Computed values

With ωB97M(2)//PBE0-D3(BJ), we obtain for gaseous Ti(OH) (remark: a ground state's spin is unsure) an energy of the broken-symmetry doublet relative to the quartet of 10.5 kJ/mol.

Calculations on gaseous Mo(iPr-amd)3 (iPr-amd: N,N'-diisopropylacetamidinato) with PBE0-D3(BJ) yield an energy of the broken-symmetry doublet relative to the quartet of 85.7 kJ/mol.